We ran revTPSS on ZnCaLiF<sub>6</sub> (space group P312) (remark: doubtful: a missing or small moment may come from starting with too little spin, or none) and found that its near-Fermi-level density of states (DOS, window half-width ≈ 0.2 eV) is 1.040 states/eV per atom.
We ran AM05 on BiTeO (space group I4/mmm) (on the lattice of BiSeO) and found that its near-Fermi-level density of states (DOS, window half-width ≈ 0.2 eV) is 0.101 states/eV per atom.
We ran HISS on Al<sub>2</sub>PtIr (space group Fm-3m) and found that its near-Fermi-level density of states (DOS, window half-width ≈ 0.2 eV) is 0.491 states/eV per atom and its ⟨v<sub>F</sub>⟩ is 5.983 10⁵ m/s.
We ran optB86b-vdW+U+SOC on YCu2Al3 (space group P6/mmm) and found that its near-Fermi-level density of states (DOS, window half-width ≈ 0.2 eV) is 0.262 states/eV per atom.
We ran AM05 on CoTi<sub>3</sub> (space group Immm) (+4.5% shear strain between [100] and [001]) and found that its near-Fermi-level density of states (DOS, window half-width ≈ 0.2 eV) is 1.203 states/eV per atom, its ⟨v<sub>F</sub>⟩ is 2.388 10⁵ m/s, its elastic strain energy is 6.089 meV atom⁻¹ and its shear stress σ<sub>s</sub> is 2.986 GPa.
When AlWO<sub>4</sub> (space group Cmmm) is calculated with HSE06, the near-Fermi-level density of states (DOS, window half-width ≈ 0.2 eV) is 0.048 states/eV per atom.
When CsCl-type RuSi (space group Pm-3m) (-3.6% uniaxial strain along [111]) is calculated with MS2, the near-Fermi-level density of states (DOS, window half-width ≈ 0.2 eV) is 0.103 states/eV per atom.
When SnZn<sub>2</sub>Ba<sub>2</sub>As (space group P-6m2) (on the lattice of Ba2Au2SnAs) is calculated with TPSS, the near-Fermi-level density of states (DOS, window half-width ≈ 0.2 eV) is 0.768 states/eV per atom.
When In<sub>2</sub>V<sub>3</sub>TaC<sub>2</sub> (space group P3m1) is calculated with r2SCAN, the near-Fermi-level density of states (DOS, window half-width ≈ 0.2 eV) is 0.645 states/eV per atom.
We ran r2SCAN+D3(BJ)-ATM on MoPt2-type Pt<sub>2</sub>W (+3% biaxial strain in the (001) plane) and found that its near-Fermi-level density of states (DOS, window half-width ≈ 0.2 eV) is 0.544 states/eV per atom, its ⟨v<sub>F</sub>⟩ is 5.645 10⁵ m/s, its elastic strain energy is 49.02 meV atom⁻¹ and its mean in-plane stress (negative in compression) is 16.41 GPa.
When AgCuAl4 (space group R-3m) is calculated with PBEsol, the near-Fermi-level density of states (DOS, window half-width ≈ 0.2 eV) is 0.286 states/eV per atom, the modulus of rigidity (Hill average) is 44.79 GPa, the VRH-averaged elastic modulus E is 116.7 GPa, the elastic stiffness coefficient c<sub>11</sub> is 157.9 GPa, the elastic stiffness coefficient c<sub>12</sub> is 70.82 GPa and the elastic stiffness coefficient c<sub>13</sub> is 65.05 GPa.
When AlCu<sub>2</sub> (space group I4/mmm) (on the lattice of Au2Al) is calculated with optB88-vdW, the near-Fermi-level density of states (DOS, window half-width ≈ 0.2 eV) is 0.334 states/eV per atom and the ⟨v<sub>F</sub>⟩ is 9.524 10⁵ m/s.